{"compound": "SnGeSi2O8", "space_group": "P3m1", "method": "rigid-ion Morse (force field)", "frequency of the lowest Γ-point optical mode (negative values denote imaginary frequencies) [cm⁻¹]": -123.0}
{"compound": "GaAl2PAs2", "space_group": "I-4m2", "method": "PET-MAD-S 1.6 (machine-learned potential)", "frequency of the lowest Γ-point optical mode (negative values denote imaginary frequencies) [cm⁻¹]": 87.92}